Compound; Space group; Case; Functional; Remark; D(E) averaged from about 0.4 eV below to about 0.4 eV above EF [states/eV per atom]
Ti8C5; R-3m; -; r²SCAN; -; 0.465
In4NSb3; P-4m2; Cd_{In} defect (next to 2 N), with 25% cadmium; GGA-PBEsol; -; 0.228
NbWSe3Te; P3m1; Bi_{W} defect, sublattice concentration 1/4; r²SCAN+SOC; doubtful: the average over energy may be far from the value at the Fermi level itself, and can even change the other way; 0.495
ZrSnS2Se2; -; 2D slab; GGA-PBEsol; doubtful; 0.165